tetragonal potassium tetrafluoroiodate (I4/mcm, tetragonal) was studied in HSE06 hybrid DFT, where its calculated band gap equals 4.50 eV.
ullmannite-type IrBiS was studied in GW (G0W0 from r²SCAN), where its calculated band gap equals 1.26 eV.
C17H20O3 (P-1) was studied in r²SCAN+rVV10, where its calculated band gap equals 3.04 eV.
Within HSE06 hybrid DFT, CsSH (I4/m) is found to have a calculated band gap of 4.56 eV.